K2NiF4-type Sr$_2$HfO$_4$ was studied in r²SCAN, where its Fröhlich α (electrons) equals 3.32, its electron-polaron binding energy E$_b$ equals 187 meV, its hole Fröhlich parameter α$_h$ equals 5.64 and its effective longitudinal optical phonon frequency equals 53 meV.

CaGeS$_2$ in Pmc2$_1$, No. 26 was studied in r²SCAN, where its C11 equals 99.5 GPa, its C12 equals 47.4 GPa, its C13 equals 25.5 GPa, its C22 equals 80.0 GPa, its C23 equals 6.8 GPa and its C33 equals 88.2 GPa.

Within r²SCAN, Cu$_2$In$_2$TeS$_3$ in C2, No. 5 (remark: signs depend on the cell's orientation) is found to have a piezoelectric strain tensor component d$_{34}$ of -2.5 pC/N and a piezoelectric strain tensor component d$_{36}$ of -1.6 pC/N.

Within r2SCAN+U, Sr$_3$Fe$_2$PdO$_9$ (strontium iron palladium oxide) in P-3m1, No. 164 is found to have a V/N of 11.7 Å3/atom.